DFT results

Within DFT (PBEsol), the band of the O-H stretch of hydrogen-bonded OH bonded to Si (the lower in wavenumber of 2 such; one mode per cell) at the reacting site before the step O-H* + SiMe2(NMe2)2 → O-SiMe(NMe2)2* + CH4 on a-SiO2 (4.1 OH/nm²) (slab model with a cell area of 1.5 nm²) (remark: not checked against measurements; one small patch, and a learned potential made the glass; rough, from few k-points) is found to have an IR intensity per cell summed over both in-plane directions of 2600 km/mol. Within DFT (PBEsol), the band of the Si-H stretch of SiH2 bonded to two Si (4 modes per cell) at the reacting site before the step H* + H* → H2(g) (with both atoms from the first of two neighbouring top atoms that aren't dimerised (SiH-H and SiH-H); each site atom also has an outer H) on (2×1) phase of H-covered Si(001) (slab model with a cell area of 2.4 nm²) (remark: not checked against measurements) is found to have an infrared intensity per cell for polarization perpendicular to the surface of 21 km/mol.